SiSn (F-43m)
functional: PET-OMat-S (machine-learned potential)
shear modulus (Hill average): 36.53 GPa
Young's modulus (Hill average): 88.91 GPa
energy relative to the R-3m structure: -98.50 meV/atom
Poisson's ratio (Hill average): 0.217
Vickers hardness (empirical estimate): 5.515 GPa
longitudinal speed of sound in a polycrystal: 4.817 km/s

AlAs3GaIn (P3m1, No. 156)
functional: GGA-PBEsol
shear modulus (Hill average): 34.29 GPa
Young's modulus (Hill average): 87.36 GPa
elastic constant C11: 115.8 GPa
elastic constant C12: 41.81 GPa
elastic constant C13: 34.38 GPa
elastic constant C33: 127.1 GPa